Within RPBE//r2SCAN+rVV10, the removal of one surface atom as NH3(g) on GaN(10-10) surface carrying 6.1 adsorbed hydrogen atoms per nm², with no adsorbates beforehand (simulation cell with a 0.99 nm² cross-section parallel to the surface) (remark: not checked against measurements; an upper bound) is found to have an E_rem, lowest value among the sites found, any ligands sourced from the surface of 2.44 eV.
O at the N position complexed with Y at the Al position in w-AlN (charge 0, spin 1/2, about C1 symmetry, nucleus: Al with 3 N at 1.90 to 1.92 Å and 1 O at 2.01 Å, with the most spin) was studied in r2SCAN on HSE06 geometries (remark: this charge is never the stable one; the isotropic part lacks core polarization), where its ²⁷Al isotropic hyperfine coupling constant equals 225 MHz and its ²⁷Al dipolar hyperfine coupling b (A∥ = a_iso + 2b) equals 20.1 MHz.
Substitutional C complexed with substitutional S in diamond cubic Si (total magnetic moment 1 μB for q = +1 and 0 μB for q = 0) was studied in HISS, where its mass-weighted displacement ΔQ between charge states +1 and 0 equals 0.93 amu^½ Å and its maximum atomic displacement between charge states +1 and 0 equals 0.07 Å.
Within DD-PBE0 on HSE06 geometries, Al at the Hf position complexed with Lu at the Hf position in monoclinic HfO2 (charge -1, spin 1/2, about C1 symmetry, nucleus: Lu with 7 O at 2.13 to 2.57 Å, part of the defect, 2.57 Å from the atom with the most spin) (remark: this charge is never the stable one; the isotropic part lacks core polarization) is found to have an isotropic ¹⁷⁵Lu hyperfine coupling a of 37.2 MHz and an anisotropic ¹⁷⁵Lu hyperfine constant b (A∥ = a + 2b) of 9.76 MHz.
An O atom (bonded to 1 Ga and 3 Zn; 3.80 Å from the defect) at an O vacancy (charge +2; the missing O was bonded to 2 In and 2 Zn; nearest metals Zn at 2.1 Å, In at 2.2 Å, In at 2.3 Å, Zn at 2.4 Å and Zn at 3.2 Å) in amorphous In-Ga-Zn-O (In:Ga:Zn = 5:1:6) was studied in LAK on r2SCAN geometries (remark: such values missed their lab check; a learned potential made the glass), where its ¹⁷O NMR quadrupolar coupling parameter C_Q equals -3.21 MHz.
Al on Si's site next to interstitial Na in alpha-quartz SiO2 in P3221 (charge 0, atom: O with 1 Si at 1.59 Å, 1 Al at 1.76 Å and 1 Na at 2.16 Å, 1.8 Å from the defect) was studied in r2SCAN ΔSCF (remark: such values missed their lab check), where its O 1s core-level binding energy shift from the defect-free crystal equals -0.95 eV, its initial-state term of ΔEB(O 1s) (defective minus perfect crystal) equals -0.86 eV and its final-state term of the O 1s CLS (referenced to the defect-free bulk) equals -0.09 eV.
Within harmonic transition-state theory on optB88-vdW//rev-vdW-DF2, Al(CH3CH(CH2)CH3)2I(a) → Al(CH3CH(CH2)CH3)2(a) + I(a) on Al-terminated D0_23-type ZrAl3(110) (remark: the same calculation in rev-vdW-DF2 missed its lab check on barriers) is found to have a 200 °C forward rate constant, log10(k/s⁻¹) of 9.8, a 300 °C forward rate constant, log10(k/s⁻¹) of 10.4, a 400 °C forward rate constant, log10(k/s⁻¹) of 10.9, a log₁₀(k_−1/s⁻¹), reverse step, per site with θ = 1 for each reacting adsorbate, T = 300 °C of 6.8 and a log10 of the reaction probability per gas-surface collision at 300 °C of 0.0.
Within hybrid DFT (HSE06), B at the Ga position complexed with a Ga antisite on the As site in zinc-blende GaAs (ground-state structure at each charge state q) is found to have a relaxation volume ΔV_rel of the +1 charge state, Fermi energy at the valence band edge of -10.3 Å³, a charge-state +1 relaxation volume, Fermi level pinned to the conduction band edge of 8.5 Å³, a lower bound over defect orientations of the formation energy change per unit tensile biaxial strain in the (001) plane, charge +1, Fermi level at VBM of 45 meV/%, a maximum dE_f/dε over defect orientations for biaxial tensile strain in the (001) plane, q = +1, EF at the VBM of 57 meV/%, a dE_f/dε for uniaxial stress ∥ [110] (ε > 0 in tension, q = +1, EF = E_VBM, min. over orientations) of -7 meV/% and a maximum strain derivative of the defect formation energy over orientations, uniaxial tension along [110], charge state +1, Fermi level at the VBM of 59 meV/%.
Cleavage through a sheet of Ti on Cu sites in the (100) plane of Cu in Fm-3m (3.92 Ti atoms/nm² (1 per 4 primitive surface cells), charge-neutral supercell, cleaved between atomic layers 1.79 Å apart) was studied in r2SCAN+rVV10 on r2SCAN geometries (remark: not checked against measurements), where its relaxed cleavage energy (sum over both faces) equals 4.08 J m-2.
Within rev-vdW-DF2//r2SCAN+rVV10, the etch step (*Ge)2(*GeH)GeF + F2(g) → (*Ge)2GeF2 + *GeHF (F2 breaking the Ge-Ge dimer bond) on Ge(100)-(2×1), with one H on each dimer atom (1.28 nm² cell) (remark: not checked against measurements) is found to have an E_rxn (product minus isolated reactants) of -6.29 eV.
Within r2SCAN+rVV10, cubic (B1) AlN with 6.25% Ca on the cation sublattice and 2.08% compensating vacancies on the N sublattice (stress-free, Al45Ca3N47 SQS supercell, one configuration) (remark: this method missed its lab check) is found to have a ΔE relative to wurtzite of 286.2 meV per formula unit.
the dissociation of adsorbed CHCHCHCCHCH into adsorbed CHCHCCHCCH and H on Rh(100) was studied in harmonic transition-state theory on r2SCAN+rVV10//rev-vdW-DF2 (remark: the same calculation in rev-vdW-DF2 missed its lab check on barriers), where its 200 °C forward rate constant, log10(k/s⁻¹) equals 8.4, its 300 °C forward rate constant, log10(k/s⁻¹) equals 9.2, its 400 °C forward rate constant, log10(k/s⁻¹) equals 9.8 and its log₁₀(k_−1/s⁻¹), reverse step, per site with θ = 1 for each reacting adsorbate, T = 300 °C equals 4.6.